Calculated properties

formula & space group & system & theory & remark & result \\
\hline
Ta at the coincidence interface of Ru(0001) with N-terminated wurtzite AlN(000-1) & - & substituting on the most open Ru site, one solute atom per 0.76 nm², matched at 4:3 surface cells, rotated by 30°, AlN strained by 0.5% and 0.5% & r2SCAN & not checked against measurements; an idealized interface, with no sites tried inside the AlN & segregation energy from substitutional solution in bulk ruthenium (negative when the solute is bound) -1.47 eV \\
amorphous In-Ga oxide (In:Ga = 2:1) & - & O atom (bonded to 3 In and 1 Ga; 3.54 Å from the defect) at interstitial H (charge -1; as a hydroxyl; nearest metals Ga at 2.4 Å, In at 2.5 Å, In at 2.6 Å, In at 2.6 Å and In at 2.9 Å) & r2SCAN & not checked against measurements; a learned potential made the glass; it may ionize in a larger cell; metals trap two of the electrons, and in HSE06 such forms are almost never as stable as charge +1; without the cell's charged background, about 0.2 eV higher per unit of positive charge; with the core hole its sign may differ & initial-state contribution to the O 1s binding energy shift from the average over O atoms in the defect-free film 0.05 eV; initial-state O 1s core-level shift (CLS) from the same atom's binding energy in the pristine structure 0.02 eV \\
monoclinic ZrO2 & P21/c & interstitial N, net spin 1 μB at charge +2 and 0 μB at charge +1 & DD-r2SCAN & other motions may carry the capture; such barriers missed their lab check, and real ones can be far lower & Marcus barrier height for electron trapping at the defect with charge +2 0.29 eV \\
CdF2(111) & - & ligand transfer F* + TiCl4 → Cl* + TiFCl3, which hands Cl to a top Cd atom (originally bonded to 7 F), 1.50 nm² cell & RPBE//r2SCAN+rVV10 & r2SCAN+rVV10 missed its lab check on barriers; a higher saddle may lie on the way & energy barrier from the adsorbed state 0.42 eV; transition state energy with respect to the separated reactants 0.56 eV; reverse barrier from the adsorbed products 1.10 eV \\